Q: What does SevenNet-l3i5 (machine-learned potential) give for Zn6Te5Se (I222)?
A: The formation energy is -0.36 eV/atom.

Q: What does HISS give for the (112̄0) ordered In₀.₇₅Ga₀.₂₅P₀.₂₅As₀.₇₅ surface (P3m1) (10.5 Å thick)?
A: The calculated smallest direct gap is 1.893 eV.

Task: estimate the DFT (PBEsol) result for substitutional Ca on the vanadium site (Ca_V) in O₅VY₂ (C2/c) (1/4 substitution).
Answer: net spin moment of the cell 1 μB and largest spin moment on one atom 0.326 μB

Q: What does r2SCAN meta-GGA give for substitutional Si on the P site (SiP) (site 3 of 4) in Al₃Ga₄P₇ (I4̄m2) (14.3% Si-doped)?
A: The lattice constant a is 3.844 Å, the lattice constant c is 39.24 Å, the mean distance from the doped site to its 4 nearest neighbours is 2.479 Å and the change in volume per atom is 1.525 %.